Computed values

Formula & Space group & System & Method & Calculated energy band gap [eV] \\
\hline
rhombohedral N₃Y₄ & R3̄m, No. 166 & at 16 GPa & rSCAN & 0.00 \\
tetragonal Al₆CoLa & P4/mmm, No. 123 & - & HSE06 hybrid DFT & 0.00 \\